When the Sn<sub>Hf</sub>–La<sub>Hf</sub> pair in m-HfO<sub>2</sub> (charge -1, atom: O with 1 Sn at 1.97 Å, 1 Hf at 2.06 Å and 1 La at 2.26 Å, 2.0 Å from the defect) is calculated with HSE06 ΔSCF on r²SCAN geometries (remark: such values missed their lab check), the O 1s BE shift referenced to the same crystallographic site in the pristine host is -0.36 eV and the O 1s core-level binding energy shift relative to the average over O sites in the perfect crystal is -0.62 eV.
We ran PBEsol ΔSCF on r²SCAN geometries on the Y<sub>Ti</sub>–Al<sub>Ti</sub> pair in anatase (TiO<sub>2</sub>) (charge -2, atom: O with 1 Ti at 1.82 Å, 1 Al at 1.85 Å and 1 Y at 2.10 Å, 1.9 Å from the defect) (remark: such values missed their lab check) and found that its O 1s core-electron binding energy shift (ΔCEBE) relative to the pristine lattice is -0.25 eV.
We ran LAK ΔSCF on r²SCAN geometries on an O atom (neighbours Zn at 1.94 Å (which has 4 O), In at 2.10 Å (5 O), Zn at 2.15 Å (4 O), Zn at 2.18 Å (5 O), Zn at 2.26 Å (5 O)) in amorphous In-Zn-O with In:Zn = 1:2 (melt-quench model no. 5, without defects) (remark: not checked against measurements; a learned potential made the glass) and found that its E<sub>B</sub>(O 1s) − ⟨E<sub>B</sub>(O 1s, defect-free film)⟩ is 0.05 eV.
When an O atom (neighbours Ga at 1.84 Å (which has 5 O), Ga at 1.88 Å (4 O), Ga at 2.05 Å (4 O); 2.45 Å from the defect) at an O vacancy with one H 2.2 Å away (charge -1; as H on metal; the missing O was bonded to 3 Ga; the metals nearest to the vacant site are Ga at 1.5 Å, Ga at 1.6 Å, Ga at 2.2 Å, In at 3.2 Å and Ga at 3.4 Å) in amorphous In-Ga oxide (In:Ga = 1:5) is calculated with LAK ΔSCF on r²SCAN geometries (remark: not checked against measurements; a learned potential made the glass; metals trap two of the electrons, and in HSE06 such forms are almost never as stable as charge +1; without the cell's charged background, about 0.2 eV higher per unit of positive charge), the E<sub>B</sub>(O 1s) − ⟨E<sub>B</sub>(O 1s, defect-free film)⟩ is -0.14 eV.
We ran r²SCAN ΔSCF on r²SCAN+rVV10 geometries on an O atom (in C5CrO5; bonded to C; 2.7 Å above the adsorbate-free surface's top heavy atom; one of 4 alike) of the adsorbed product of the step Cr(CO)6 → Cr(CO)5* + CO on hydroxyl-terminated α-Al<sub>2</sub>O<sub>3</sub>(0001) at a bridging OH coverage of 15.3 nm⁻² (θ = 0.73 nm⁻²) (remark: not checked against measurements; the product may have lower forms) and found that its chemical shift ΔE<sub>b</sub> of the oxygen 1s binding energy relative to oxygen bonded to carbon in Cr(CO)<sub>6</sub> vapour is -2.10 eV, its O 1s BE shift, initial-state part (reference: O bonded to C in gas-phase Cr(CO)<sub>6</sub>) is -1.20 eV and its final-state contribution to the O 1s core-level shift relative to O bonded to C in gas-phase Cr(CO)<sub>6</sub> is -0.90 eV.
We ran r²SCAN ΔSCF on HSE06 geometries on an O atom (bonded to 1 Ga at 1.84 Å, 1 Zn at 1.98 Å and 1 In at 2.04 Å; 2.6 Å from the defect's centre; 6.4 Å into the amorphous InGaZnO4 from the other interface) at an O vacancy with added F (charge +1; 6.3 Å into the amorphous InGaZnO4 from the interface) in a stack of a-Al<sub>2</sub>O<sub>3</sub>-coated a-InGaZnO<sub>4</sub> (remark: atoms' shifts narrowly missed their lab check; one small model of the interface) and found that its O 1s binding energy shift relative to the average inside the defect-free amorphous InGaZnO<sub>4</sub> is 0.48 eV.
We ran r²SCAN ΔSCF on HSE06 geometries on an O atom (bonded to 2 Si at 1.65 to 1.68 Å with an angle of 137°; 2.9 Å from the defect's centre; 0.5 Å into the Si from the interface) at a Si vacancy (charge 0; 2.1 Å into the Si from the interface) in a stack of SiO<sub>2</sub> on (001) silicon under 1.5% in-plane biaxial compression (remark: atoms' shifts narrowly missed their lab check; one small model of the interface; includes this model's interface dipole) and found that its O 1s binding energy shift relative to the average inside the defect-free amorphous SiO<sub>2</sub> is -1.69 eV.
When an O atom (neighbours Zn at 1.96 Å (which has 4 O), In at 2.09 Å (4 O), In at 2.15 Å (5 O), Zn at 2.26 Å (4 O); 3.34 Å from the defect) at an O vacancy holding two H (charge 0; as two H on metals; the missing O was bonded to 1 In, 1 Ga and 1 Zn; nearest metals Ga at 1.7 Å, Zn at 2.0 Å, In at 2.6 Å, Zn at 3.0 Å and In at 3.6 Å) in amorphous InGaZnO4 of low density (5.24 g/cm³) is calculated with r²SCAN ΔSCF (remark: not checked against measurements; a learned potential made the glass; includes a lasting rearrangement of the glass), the E<sub>B</sub>(O 1s) − ⟨E<sub>B</sub>(O 1s, defect-free film)⟩ is 0.32 eV.
We ran PBEsol ΔSCF on r²SCAN geometries on an added O atom (bonded to 5 Ti at 2.07 to 2.31 Å; in the electrode's outer plane) at O on N's site (in the electrode's outer plane) in a stack of TiN(001)/m-ZrO<sub>2</sub>(010)/TiN(001) stack with 5.5 extra O atoms per nm² (remark: atoms' shifts narrowly missed their lab check; one small model of the interface; the shift's zero is unsure by a few tenths of an eV) and found that its ΔE<sub>B</sub>(O 1s) with respect to the mean E<sub>B</sub> 3 to 5.5 Å from the metal in monoclinic ZrO<sub>2</sub>(010) without the defect is 0.02 eV, its initial-state term of ΔE<sub>B</sub>(O 1s) relative to the mean E<sub>B</sub> at 3–5.5 Å from the metal in defect-free monoclinic ZrO<sub>2</sub>(010) is 0.78 eV and its O 1s ΔBE, final-state part (ref. mean line 3–5.5 Å from the metal in defect-free m-ZrO<sub>2</sub>(010)) is -0.76 eV.
When an O atom (bonded to 1 Ga at 1.95 Å, 1 W at 1.96 Å and 1 Zn at 2.00 Å; bonded to the added W; 1.6 Å into the amorphous InGa3Zn2O8 from the interface) at W on Ga's site with added H (charge +4; 2.5 Å into the amorphous InGa3Zn2O8 from the interface) in a stack of a-Al<sub>2</sub>O<sub>3</sub>-coated a-InGa<sub>3</sub>Zn<sub>2</sub>O<sub>8</sub> is calculated with HSE06 ΔSCF (remark: atoms' shifts narrowly missed their lab check; one small model of the interface; includes a wider rearrangement of the stack; an unsure alignment; a lower structure may be missing), the O 1s core-level shift relative to the same atom in the defect-free structure is 1.15 eV.
When an O atom (neighbours Ga at 1.87 Å (which has 4 O), Ga at 1.94 Å (3 O), In at 2.21 Å (6 O); 3.27 Å from the defect) at an O vacancy (charge 0; the missing O was bonded to 2 In and 2 Ga; nearest metals Ga at 1.5 Å, Ga at 1.7 Å, In at 2.5 Å, In at 2.7 Å and In at 3.6 Å) in amorphous In-Ga-O with In:Ga = 3:1 is calculated with r²SCAN ΔSCF (remark: not checked against measurements; a learned potential made the glass), the E<sub>B</sub>(O 1s) − ⟨E<sub>B</sub>(O 1s, defect-free film)⟩ is 0.18 eV.
We ran LAK ΔSCF on r²SCAN geometries on an O atom (neighbours Ga at 1.83 Å (which has 4 O), Ga at 1.93 Å (4 O), Ga at 2.11 Å (5 O); 1.51 Å from the defect) at an O vacancy (charge +2; the missing O was bonded to 3 Ga; nearest metals Ga at 1.9 Å, Ga at 1.9 Å, Ga at 2.1 Å, Ga at 3.2 Å and Zn at 3.5 Å) in amorphous Ga-Zn-O with Ga:Zn = 2:1 (remark: not checked against measurements; a learned potential made the glass; includes a lasting rearrangement of the glass; without the cell's charged background, about 0.2 eV higher per unit of positive charge) and found that its E<sub>B</sub>(O 1s) − ⟨E<sub>B</sub>(O 1s, defect-free film)⟩ is 0.45 eV.
We ran r²SCAN ΔSCF on an O atom (of a hydroxyl; neighbours Zn at 1.98 Å (which has 4 O), Zn at 2.01 Å (5 O), Zn at 2.14 Å (5 O); H at 0.968 Å; 0.97 Å from the defect) at interstitial H (charge -1; as a hydroxyl; nearest metals Zn at 2.2 Å, Zn at 2.3 Å, Zn at 2.4 Å, Zn at 2.4 Å and Zn at 2.5 Å) in amorphous In-Zn oxide (In:Zn = 1:5) (remark: a learned potential made the glass; metals trap two of the electrons, and in HSE06 such forms are almost never as stable as charge +1; includes a lasting rearrangement of the glass; without the cell's charged background, about 0.2 eV higher per unit of positive charge) and found that its E<sub>B</sub>(O 1s) − ⟨E<sub>B</sub>(O 1s, defect-free film)⟩ is 1.00 eV.
When an O atom (in C5H7O2; bonded to C, and to 2 La of the surface) of reacted acetylacetone (enol) (split into C5H7O2 (on La) and H (on O)) on (0001)-oriented hexagonal La<sub>2</sub>O<sub>3</sub> with a hydroxylated surface carrying 10.0 OH sites per nm² (θ = 0.83 nm⁻²) is calculated with r²SCAN ΔSCF on r²SCAN+rVV10 geometries (remark: not checked against measurements; one of several forms of this termination; the surface is metastable, as it has a lower form; other products may be lower; a little less sure, as it converged slowly), the O 1s binding energy shift relative to O bonded to C in gas-phase acetylacetone is -1.88 eV and the final-state effect on the O 1s binding-energy shift with respect to O bonded to C in gaseous acetylacetone is -1.39 eV.
When an O atom (neighbours In at 2.12 Å (which has 5 O), In at 2.13 Å (5 O), In at 2.18 Å (5 O)) in amorphous In-Zn oxide (In:Zn = 2:1) (defect-free, quenched sample 5) is calculated with LAK ΔSCF on r²SCAN geometries (remark: not checked against measurements; a learned potential made the glass), the E<sub>B</sub>(O 1s) − ⟨E<sub>B</sub>(O 1s, defect-free film)⟩ is 0.24 eV.
We ran r²SCAN ΔSCF on an O atom (bonded to 2 Hf at 2.00 to 2.20 Å and 1 Ta at 2.02 Å; 3.7 Å from the defect's centre; 1.8 Å into the monoclinic HfO2(001) from the electrode's outer plane) at Al on Hf's site (3.2 Å into the monoclinic HfO2(001) from the electrode's outer plane) in a stack of m-HfO<sub>2</sub>(001) between two TaN(001) contacts (remark: atoms' shifts narrowly missed their lab check; one small model of the interface; the stack has a lower, rebuilt form; includes a wider rearrangement of the stack; atoms move off their sites; the shift's zero is unsure by a few tenths of an eV) and found that its ΔE<sub>B</sub>(O 1s) with respect to the mean E<sub>B</sub> 3 to 5.5 Å from the metal in monoclinic HfO<sub>2</sub>(001) without the defect is -0.67 eV.